PBEsol on HSE06 geometries gives Zr substituting for Al next to S substituting for N in w-aluminum nitride (charge 0, spin 1, about C3v symmetry, nucleus: S with 3 Al at 2.19 Å and 1 Zr at 2.43 Å, part of the defect, 2.43 Å from the atom with the most spin) (remark: the isotropic part lacks core polarization) a ³³S hfcc a_iso of -8.58 MHz and a b(³³S) [A∥ = a + 2b] of -0.48 MHz.
DD-PBE0 on HSE06 geometries predicts that B on Ge's site next to S on Ge's site in diamond-cubic Ge in Fd-3m (at the measured lattice, charge 0, spin 1/2, about Cs symmetry, nucleus: S with 1 B at 2.01 Å and 2 Ge at 2.46 Å, part of the defect, 2.96 Å from the atom with the most spin) (remark: the isotropic part lacks core polarization) has a ³³S hfcc a_iso of 119 MHz and a b(³³S) [A∥ = a + 2b] of 8.57 MHz.
DD-PBE0 on HSE06 geometries gives S at a substitutional site next to Ga at a substitutional site in diamond cubic silicon in Fd-3m (charge 0, spin 1/2, about C3v symmetry, nucleus: S with 3 Si at 2.39 to 2.40 Å and 1 Ga at 2.59 Å, part of the defect, 2.39 Å from the atom with the most spin) (remark: probably depends on the cell's size; the isotropic part lacks core polarization) a ³³S hfcc a_iso of 219 MHz and a b(³³S) [A∥ = a + 2b] of 2.12 MHz.
HSE06 predicts that interstitial O next to S substituting for O in alpha-quartz silica in P3₂21 (charge +1, spin 1/2, about C1 symmetry, nucleus: S with 1 O at 1.57 Å and 1 Si at 2.17 Å, part of the defect and with the most spin) (remark: the isotropic part lacks core polarization) has a ³³S hfcc a_iso of 19.0 MHz and a b(³³S) [A∥ = a + 2b] of 76.3 MHz.